Task: estimate the PBEsol result for bismuth oxyselenide (space group I4/mmm).
Answer: bulk modulus K 87 GPa

Task: estimate the PET-OMat-S (machine-learned potential) result for IrNiCu2 (space group P4mm).
Answer: bulk modulus K 187 GPa

Task: estimate the MACE-MPA-0 (machine-learned potential) result for BaCa4Bi2O2 (space group Pmm2).
Answer: bulk modulus K 43 GPa

Task: estimate the PBEsol result for MoV2TaC4 (space group R3m).
Answer: bulk modulus K 330 GPa

Task: estimate the PET-OMat-S (machine-learned potential) result for ScPd2Ag (space group P4/mmm).
Answer: bulk modulus K 127 GPa

Q: What does PBEsol give for Zr3Ti2Zn (space group P4/mmm)?
A: The bulk modulus K is 104 GPa.

Q: What does SevenNet-0 (machine-learned potential) give for Be5S4Te (space group I-4m2)?
A: The bulk modulus K is 84 GPa.

Task: estimate the PET-MAD-S 1.6 (machine-learned potential) result for In3AlAsSb3 (space group Amm2).
Answer: bulk modulus K 47 GPa

Task: estimate the WC result for BaTeSe2 (space group P4mm).
Answer: bulk modulus K 42 GPa

Task: estimate the PET-OMAD-S (machine-learned potential) result for La3Rh2In3 (space group P-62m).
Answer: bulk modulus K 68 GPa

Task: estimate the SevenNet-l3i5 (machine-learned potential) result for Sc2InAl2GaN6 (space group Pm).
Answer: bulk modulus K 201 GPa

Task: estimate the PBEsol result for Ba2GaSbO6 (space group Fm-3m).
Answer: bulk modulus K 153 GPa

Q: What does PBEsol give for Cs2RuBr2Cl4 (space group I4/mmm)?
A: The bulk modulus K is 12 GPa.

Q: What does PBEsol give for half-Heusler TiCoAs?
A: The bulk modulus K is 181 GPa.

Task: estimate the PBEsol result for YInF6 (space group Fm-3m).
Answer: bulk modulus K 84 GPa

Q: What does SevenNet-l3i5 (machine-learned potential) give for FeAl2Si (space group P6_3/mmc)?
A: The bulk modulus K is 133 GPa.

Q: What does PBEsol give for Ag2ZnSiS2Te2 (space group C2)?
A: The bulk modulus K is 56 GPa.

Q: What does PET-OMat-S (machine-learned potential) give for SrLaPt2Zn2 (space group P-3m1)?
A: The bulk modulus K is 59 GPa.

Task: estimate the PET-OMat-S (machine-learned potential) result for InGa4As5 (space group R3m).
Answer: bulk modulus K 56 GPa

Q: What does HSE06 give for Ti3N (space group P6_322)?
A: The bulk modulus K is 181 GPa.

Task: estimate the r²SCAN result for MoAl (space group Cmmm).
Answer: bulk modulus K 191 GPa

Task: estimate the HSE06 result for TiAgAl (space group P63/mmc).
Answer: bulk modulus K 120 GPa

Q: What does PBEsol give for CoAu2AgIn (space group P3m1)?
A: The bulk modulus K is 120 GPa.

Q: What does r²SCAN give for Hf3TiCN3 (space group Pmmm)?
A: The bulk modulus K is 276 GPa.